Within DFT (r2SCAN), Sr$_{\mathrm{Hf}}$–Ti$_{\mathrm{Hf}}$ in ferroelectric orthorhombic hafnium oxide (remark: the host may rearrange around Sr_Hf–Ti_Hf(0)) is found to have a binding energy (positive if they attract) (Sr_Hf(0) + Ti_Hf(0) → Sr_Hf–Ti_Hf(0)) of 0.70 eV.
The (101) surface of MgSnP$_2$ in I-42d (terminated by half a plane of P, with Mg, P and Sn beneath) was studied in DFT (r2SCAN), where its surface energy equals 0.9 J/m².
The (001) surface of NiSi3P3 in P21 (ending in P over SiP) was studied in DFT (r2SCAN), where its work function equals 5.0 eV.
Within r²SCAN+rVV10 with HSE06 band edges, a Sm$_{\mathrm{Zn}}$ center in ordered Mg$_{0.5}$Zn$_{0.5}$Te in I-42d (remark: further charges may be stable) is found to have an emission width at 300 K (hole capture at charge 0) of 0.23 eV.
Within hybrid DFT (HSE06), the (10-11) surface of Rb$_3$Sc$_2$Cl$_9$ in R-3c (terminated by Cl (out of RbCl$_3$), with RbCl$_2$ (out of RbCl$_3$), Sc, Cl, RbCl, Cl, Sc, RbCl$_3$, RbCl$_3$ and Sc beneath, from the bulk band edges) is found to have an electron affinity of 3.0 eV.
Zirconium diffusing interstitially in germanium (charge state +2, unpaired electrons: 2) was studied in hybrid DFT (HSE06), where its migration barrier (in all three dimensions) equals 1.67 eV.
The (10-1) surface of AuCrTe$_4$ in P2/m (terminated by half a plane of Cr, with Te beneath) was studied in r²SCAN+rVV10, where its outer atoms move out from slab middle (Cr) equals -2.57 Å.
A V$_{\mathrm{Li}}$ center in Li$_2$TaNbO$_6$ in R3 (Wyckoff position 3a (0, 0, 0)) was studied in r²SCAN with HSE06 band edges, where its unpaired electrons (charge +2) equals 1, its unpaired electrons (charge +1) equals 0.00 and its unpaired electrons (charge -1) equals 0.00.